First-principles data

hydroxylated β-Ga₂O₃(010) (5.8 terminal OH/nm², 5.8 bridging OH/nm²), surface Ga atom (bonded to 5 O, and to Cl of the adsorbate; 1.8 Å below the adsorbate-free surface's top heavy atom) beside reacted SiMe3Cl (split into C3H9Si (on O) and Cl (on Ga)), coverage 0.73 per nm²; r²SCAN ΔSCF on r²SCAN+rVV10 geometries (remark: its lab check passed, but had no case like this; other products may be lower); Ga 2p3/2 binding energy shift relative to the substrate peak 0.03 eV; ΔBE_initial(Ga 2p3/2) vs. substrate peak -0.08 eV; screening component of the substrate-referenced gallium 2p3/2 binding-energy shift 0.11 eV
hydroxylated (1̄11) face of monoclinic-phase ZrO₂ bearing 4.5 bridging OH groups per square nanometer, Ga atom (in C2H6Ga; bonded to 2 C, and to 2 O of the surface) of the adsorbed product of the step O-H* + GaMe3 → O-GaMe2* + CH4, coverage 0.75 per nm²; r²SCAN ΔSCF on r²SCAN+rVV10 geometries (remark: not checked against measurements; the product may have lower forms); Ga 2p3/2 core-level shift (CLS) from gallium coordinated to 3 C in an isolated GaMe3 molecule -1.86 eV; initial state contribution to the Ga 2p3/2 XPS shift relative to Ga bonded to 3 C in GaMe3 vapour -0.63 eV; final-state relaxation contribution to the Ga 2p3/2 XPS shift relative to Ga bonded to 3 C in the gas-phase GaMe3 molecule -1.23 eV
Ge(100)-(2×1) with the dangling bond of every dimer atom saturated by one H, Ga atom (in C2H6Ga; bonded to 2 C, and to Ge of the surface) of the adsorbed product of the step Ge-H* + GaMe3 → Ge-GaMe2* + CH4, coverage 0.78 per nm²; HSE06 ΔSCF on r²SCAN+rVV10 geometries (remark: not checked against measurements; the product may have lower forms); Ga 2p3/2 core-level shift (CLS) from gallium coordinated to 3 C in an isolated GaMe3 molecule -1.36 eV
bare GaN(10-10), surface Ga atom (bonded to 3 N, and to O of the adsorbate; level with the adsorbate-free surface's top heavy atom; one of 2 alike) beside reacted HCOOH (split into CHO2 (on Ga) and H (on N)), coverage 1.01 per nm²; HSE06 ΔSCF on r²SCAN+rVV10 geometries (remark: its lab check passed, but had no case like this; other products may be lower); Ga 2p3/2 binding energy shift relative to the substrate peak 0.28 eV
clean MgO(100), Ga atom (bonded to 3 C, and to O of the surface) of intact adsorbed GaEt3, coverage 0.71 per nm²; HSE06 ΔSCF on r²SCAN+rVV10 geometries (remark: not checked against measurements); ΔEB(Ga 2p3/2) referenced to Ga bonded to 3 C in gas-phase Ga(C2H5)3 -2.12 eV
clean In₀.₅Ga₀.₅As(110), surface Ga atom (bonded to 3 As, and to O of the adsorbate; 0.6 Å below the adsorbate-free surface's top heavy atom) beside intact adsorbed H2O, coverage 0.69 per nm²; HSE06 ΔSCF on r²SCAN+rVV10 geometries (remark: its lab check passed, but had no case like this; the alloy is an ordered stand-in); Ga 2p3/2 binding energy shift relative to the substrate peak 0.18 eV
amorphous Al₂O₃ with 7.2 F atoms/nm², Ga atom (bonded to 3 C, and to O of the surface) of intact adsorbed GaEt3, coverage 0.90 per nm²; PBEsol ΔSCF on r²SCAN+rVV10 geometries (remark: not checked against measurements; one small patch, and a learned potential made the glass; the surface is metastable, as it has a lower form; a bond of the surface opens); ΔEB(Ga 2p3/2) referenced to Ga bonded to 3 C in gas-phase Ga(C2H5)3 1.01 eV
amorphous InGaZnO₄ surface with OH at an areal density of 6.9 nm⁻², surface Ga atom (bonded to 3 O, and to N of the adsorbate; 1.1 Å below the adsorbate-free surface's top heavy atom) beside the adsorbed product of the step O-H* + O-Hf(NMe2)3* → (O)2Hf(NMe2)2* + HNMe2 (earlier: Hf(NMe2)4 binds at O-H and loses NMe2 as HNMe2), coverage 0.86 per nm²; PBEsol ΔSCF on r²SCAN+rVV10 geometries (remark: its lab check passed, but had no case like this; one small patch, and a learned potential made the glass; the surface is metastable, as it has a lower form; the product may have lower forms); Ga 2p3/2 binding energy shift relative to the substrate peak 0.40 eV